Computed values

compound & symmetry & system & method & remark & E$_{form}$ [eV] \\
\hline
Bi$_{2}$FeSc$_{3}$Zr$_{3}$ & P$\bar{6}$2m & neutral Sc vacancy, 27 atoms per supercell, pure elements as reference & r²SCAN+SOC & doubtful: it includes the strain energy of another functional's geometry & 1.73 \\
Sc$_{2}$ZnZr & P4/mmm & neutral Sc antisite on the Zr site, 32 atoms per supercell, pure elements as reference & r²SCAN+SOC & doubtful: it includes the strain energy of another functional's geometry & 0.10 \\
LaRuIn5 & P4/mmm & neutral In-on-Ru antisite, 28-atom cell, from the pure elements & r²SCAN+SOC & - & 1.00 \\
MoS$_{2}$Se$_{2}$Ti & Pm & neutral Ti antisite on the Mo site (next to 5 S and 1 Se), 24 atoms per supercell, pure elements as reference & HSE06 & doubtful: it includes the strain energy of another functional's geometry & -0.69 \\
Ca$_{2}$Pd$_{3}$Zn & R$\bar{3}$m & neutral Ca vacancy, 24 atoms per supercell, pure elements as reference & PBEsol & - & 1.74 \\
CaPt5Sb & P-1 & neutral Pt vacancy (12-fold site), 42-atom cell, from the pure elements & HSE06 & doubtful: it includes the strain energy of another functional's geometry & 0.34 \\
Ba4GeTeI2 & P2/m & neutral Ge-on-Te antisite, 32-atom cell, from the pure elements & PBEsol & - & 3.14 \\
OsRuTe$_{4}$ & P2/m & neutral Te antisite on the Os site, 24 atoms per supercell, pure elements as reference & r2SCAN & - & 4.43 \\
Al$_{2}$HgSeTe$_{3}$ & P1 & neutral Se antisite on the Te site (site 1 of 3), 35 atoms per supercell, pure elements as reference & AM05 & doubtful: it includes the strain energy of another functional's geometry & -0.47 \\
La$_{3}$Rh$_{8}$Sr & R3m & neutral La vacancy (next to 1 La, 12 Rh and 3 Sr), 36 atoms per supercell, pure elements as reference & HSE06 & doubtful: it includes the strain energy of another functional's geometry & 2.91 \\
Al$_{2}$In$_{2}$N$_{5}$Sc & Cm & neutral In antisite on the Al site (site 2 of 2), 30 atoms per supercell, pure elements as reference & LDA & doubtful: it includes the strain energy of another functional's geometry & 2.70 \\
ordered Mg$_{0.25}$Zn$_{0.75}$O & I4/mmm & neutral O vacancy (next to 2 Mg and 4 Zn), 40 atoms per supercell, pure elements as reference & MACE-MPA-0 (machine-learned potential) & - & 5.29 \\
Ca$_{2}$PdPt$_{3}$Si$_{4}$ & C222 & neutral Pt vacancy (5-fold site), 30 atoms per supercell, pure elements as reference & r2SCAN & doubtful & 3.37 \\
tetragonal BaO$_{4}$W & - & neutral W vacancy, 24 atoms per supercell, pure elements as reference & HSE06 & doubtful: it includes the strain energy of another functional's geometry & 17.77 \\
CHf$_{2}$Zn & P2$_{1}$/m & neutral Zn vacancy, 32 atoms per supercell, pure elements as reference & HSE06 & doubtful: it includes the strain energy of another functional's geometry & 2.15 \\
Sb3AsTe3 & C2/m & neutral Sb vacancy (site 1 of 3), 42-atom cell, from the pure elements & r2SCAN & doubtful: it includes the strain energy of another functional's geometry & 1.29 \\
SrMg4La5 & P4/mmm & neutral Mg vacancy (site 1 of 2), 40-atom cell, from the pure elements & HSE06 & doubtful: it includes the strain energy of another functional's geometry & 1.53 \\
Ag$_{2}$Cs$_{2}$S$_{3}$SeZr & P1 & neutral Ag vacancy (site 1 of 2), 36 atoms per supercell, pure elements as reference & MACE-MPA-0 (machine-learned potential) & - & 0.61 \\
NbRhCo2 & P4/mmm & neutral Nb-on-Rh antisite, 32-atom cell, from the pure elements & r2SCAN & - & 1.54 \\
CuGaHfSc & F$\bar{4}$3m & neutral Hf vacancy, 32 atoms per supercell, pure elements as reference & r²SCAN+D3(BJ)-ATM & doubtful: it includes the strain energy of another functional's geometry & 1.66 \\
Al$_{8}$As$_{3}$PSb$_{4}$ & Pm & neutral Al vacancy (site 5 of 8), 32 atoms per supercell, pure elements as reference & PBEsol+D3(BJ) & doubtful: it includes the strain energy of another functional's geometry & 2.48 \\
Ga$_{2}$SSe$_{3}$Zn & P1 & neutral Se vacancy (site 1 of 3), 35 atoms per supercell, pure elements as reference & vdW-DF & doubtful: it includes the strain energy of another functional's geometry & 2.00 \\
Ta2V3W & R-3m & neutral V-on-W antisite, 24-atom cell, from the pure elements & PET-MAD-S 1.6 (machine-learned potential) & - & 0.06 \\
GaIn$_{4}$SeTe$_{4}$ & Imm2 & neutral In antisite on the Te site (site 2 of 4), 30 atoms per supercell, pure elements as reference & r²SCAN+SOC & doubtful: it includes the strain energy of another functional's geometry & 0.43 \\
BiGaZn & F$\bar{4}$3m & neutral Zn vacancy, 24 atoms per supercell, pure elements as reference & HSE06 & doubtful: it includes the strain energy of another functional's geometry & 0.39 \\
ordered Sn$_{0.25}$Si$_{0.75}$ & P$\bar{4}$m2 & neutral Si vacancy (next to 4 Si), 32-atom supercell, Si-rich conditions & rSCAN & doubtful: it includes the strain energy of another functional's geometry & 3.73 \\
ordered Si$_{0.5}$Ge$_{0.5}$ & R3m & neutral Ge antisite on the Si site (site 5 of 8), 48-atom supercell, Si-rich conditions & r2SCAN & - & -0.04 \\
Ba$_{2}$BiNSr & P4/mmm & neutral Sr antisite on the Ba site, 30 atoms per supercell, pure elements as reference & r2SCAN & - & -0.11 \\
ordered CdS$_{0.875}$Se$_{0.125}$ & Pmm2 & neutral S vacancy (site 2 of 5), 32 atoms per supercell, pure elements as reference & vdW-DF3-opt2 & doubtful: it includes the strain energy of another functional's geometry & 2.76 \\
YCuSi & P-6m2 & neutral Si vacancy, 36-atom cell, from the pure elements & r²SCAN+SOC & doubtful: it includes the strain energy of another functional's geometry & 2.66 \\
ordered SnS$_{1.25}$Te$_{0.75}$ & P3m1 & neutral S vacancy (site 3 of 5), 36 atoms per supercell, pure elements as reference & LDA & doubtful: it includes the strain energy of another functional's geometry & 2.04 \\
MgCd5Te6 & R3 & neutral Cd vacancy (site 3 of 3), 24-atom cell, from the pure elements & LDA & doubtful: it includes the strain energy of another functional's geometry & 2.88 \\